First-principles data

UIn2NaBr6 [R3, #146] | r2SCAN+U | energy separation between the spin-up and spin-down valence band maxima: 1.47 eV | CBM offset between the two spin channels: 0.11 eV
VZr3F15 [R-3c, #167] | r2SCAN+U | energy separation between the spin-up and spin-down valence band maxima: 2.94 eV | CBM offset between the two spin channels: 1.11 eV
K4YNp3Se8 [R-3m] | r2SCAN+rVV10 | energy separation between the spin-up and spin-down valence band maxima: 1.53 eV | CBM offset between the two spin channels: 0.35 eV
PaCr2SrO8 [I-4m2, #119] | r2SCAN+U | energy separation between the spin-up and spin-down valence band maxima: 0.12 eV | CBM offset between the two spin channels: 0.75 eV
ABW-type CoCsPO4 [P21/c, #14] | r2SCAN+U | energy separation between the spin-up and spin-down valence band maxima: 0.03 eV | CBM offset between the two spin channels: 0.06 eV
TiMn3O6 [P1, #1] | r2SCAN+U | energy separation between the spin-up and spin-down valence band maxima: 2.08 eV | CBM offset between the two spin channels: 1.62 eV
RbGdP4O12 [P21/c] | r2SCAN meta-GGA | energy separation between the spin-up and spin-down valence band maxima: 0.03 eV | CBM offset between the two spin channels: 0.97 eV
ScFe2Cl8 [Cm, #8] | r2SCAN+U+rVV10 | energy separation between the spin-up and spin-down valence band maxima: 0.49 eV | CBM offset between the two spin channels: 1.74 eV
PbCm2Si2S8 [Cc, #9] | r2SCAN meta-GGA | energy separation between the spin-up and spin-down valence band maxima: 0.05 eV | CBM offset between the two spin channels: 0.05 eV
AmLi3Br6 [C2, #5] | r2SCAN+rVV10 | energy separation between the spin-up and spin-down valence band maxima: 0.98 eV | CBM offset between the two spin channels: 2.64 eV
Mn2S3O12 [C2/c, #15] | r2SCAN+U | energy separation between the spin-up and spin-down valence band maxima: 0.21 eV | CBM offset between the two spin channels: 2.49 eV
Fe25Ba6S27 [P-4m2, #115] | r2SCAN meta-GGA | energy separation between the spin-up and spin-down valence band maxima: 0.02 eV | CBM offset between the two spin channels: 0.17 eV
UBe2RbCl8 [R-3, #148] | r2SCAN+U | energy separation between the spin-up and spin-down valence band maxima: 1.86 eV | CBM offset between the two spin channels: 0.72 eV
Y2CeRb3S6 [C2/m, #12] | r2SCAN+rVV10 | energy separation between the spin-up and spin-down valence band maxima: 1.97 eV | CBM offset between the two spin channels: 0.06 eV
NpRb3F6 [P21/c, #14] | r2SCAN+U | energy separation between the spin-up and spin-down valence band maxima: 5.02 eV | CBM offset between the two spin channels: 0.11 eV
CrAg2NaBr6 [R3, #146] | r2SCAN+U+rVV10 | energy separation between the spin-up and spin-down valence band maxima: 0.03 eV | CBM offset between the two spin channels: 1.51 eV
CuNi5Br12 [C2/m] | r2SCAN+U+rVV10 | energy separation between the spin-up and spin-down valence band maxima: 0.10 eV | CBM offset between the two spin channels: 1.77 eV
K3Na3VI8 [R-3m] | r2SCAN+U+rVV10 | energy separation between the spin-up and spin-down valence band maxima: 0.73 eV | CBM offset between the two spin channels: 0.86 eV
Bi2Eu2KCs [P4mm, #99] | r2SCAN+rVV10 | energy separation between the spin-up and spin-down valence band maxima: 0.91 eV | CBM offset between the two spin channels: 0.10 eV
Eu2BN2Br [R-3m, #166] | r2SCAN meta-GGA | energy separation between the spin-up and spin-down valence band maxima: 2.93 eV | CBM offset between the two spin channels: 0.17 eV
MgCo4(P2O7)4 [P1] | r2SCAN+U | energy separation between the spin-up and spin-down valence band maxima: 0.10 eV | CBM offset between the two spin channels: 1.15 eV
CoYb2BaO5 [Pnma, #62] | r2SCAN+U | energy separation between the spin-up and spin-down valence band maxima: 0.25 eV | CBM offset between the two spin channels: 0.29 eV
FeMnCaF6 [P42nm, #102] | r2SCAN+U | energy separation between the spin-up and spin-down valence band maxima: 2.05 eV | CBM offset between the two spin channels: 0.15 eV
CoBr2·4H2O [P21/c, #14] | r2SCAN+U+rVV10 | energy separation between the spin-up and spin-down valence band maxima: 0.01 eV | CBM offset between the two spin channels: 0.99 eV